Simulation summary

An O atom (bonded to 2 In and 3 Zn; to 2 In and 2 Zn without the defect; 2.66 Å from the defect) at an O vacancy holding one H (charge -1; as H on metal; the missing O was bonded to 1 In, 1 Ga and 2 Zn; nearest metals Zn at 1.6 Å, Zn at 1.9 Å, Ga at 2.2 Å, In at 2.6 Å and Ga at 3.0 Å) in amorphous InGaZnO4 quenched at 3 K/ps was studied in LAK on r2SCAN geometries (remark: such values missed their lab check; a learned potential made the glass; metals trap two of the electrons, and in HSE06 such forms are almost never as stable as charge +1; the sign means little, as η is near 1), where its ¹⁷O NMR quadrupolar coupling parameter C_Q equals -1.39 MHz. A P atom (bonded to 3 H, and to Hf of the surface) of intact adsorbed PH3 on bare monoclinic HfO2(-111) (coverage 0.76 per nm²) was studied in HSE06 ΔSCF on r2SCAN+rVV10 geometries (remark: its lab check passed, but had no case like this), where its P 2p3/2 core-level binding energy (CLBE, from the surface's pre-adsorption vacuum level, aligned to one measured peak) equals 136.72 eV. Within optB88-vdW//rev-vdW-DF2, Rh(CO)4 adsorbed on Rh(111) precovered with 4.0 CO per nm² (1.01 nm² cell) (remark: the same calculation in rev-vdW-DF2 missed its lab check on clean surfaces; a ligand is bound by another atom than usual) is found to have a formation energy (reference phases: Rh(s), CH4(g), H2O(g), H2(g)) of 4.42 eV and an adsorption energy difference from the bare surface (positive if weaker) of 0.09 eV. Within RPBE//rev-vdW-DF2, HF adsorbate on Si-terminated RhSi(011) with the MnP structure (lattice axes b < a < c) (remark: the same calculation in rev-vdW-DF2 missed its lab check on binding energies) is found to have a Gibbs adsorption energy within the harmonic approximation at 200 °C and 10 Pa of 0.81 eV, a Gibbs adsorption energy within the harmonic approximation at 300 °C and 10 Pa of 1.00 eV and a Gibbs adsorption energy within the harmonic approximation at 400 °C and 10 Pa of 1.18 eV.